Calculated properties

crystal & symmetry & theory & calculated energy difference ΔE$_g$ between the smallest direct and fundamental band gaps in TASK [eV] \\
\hline
orthorhombic arsenic selenide & No. 62 & TASK & 0.04 \\
orthorhombic BaZnClF$_3$ & No. 36 & TASK & 0.39 \\
orthorhombic Al$_2$SiO$_5$ & No. 63 & TASK & 0.00 \\
ZrPtSn & F-43m & TASK & 0.93 \\
monoclinic Ga$_7$AsN$_8$ & No. 8 & TASK & 0.08 \\
rhombohedral AlSiS & No. 166 & TASK & 1.37 \\
trigonal BaSn$_2$TeSe$_2$ & No. 164 & TASK & 0.00 \\
hexagonal magnesium acetylide & No. 187 & TASK & 0.17 \\
cubic thorium(IV) nitride & No. 220 & TASK & 0.00 \\
CuAu-ordered GaAlN$_2$ & - & TASK & 0.00 \\
cubic Rb$_2$Ge$_2$O$_3$ & No. 199 & TASK & 0.02 \\
tetragonal LiZn$_2$GaO$_4$ & No. 121 & TASK & 0.00 \\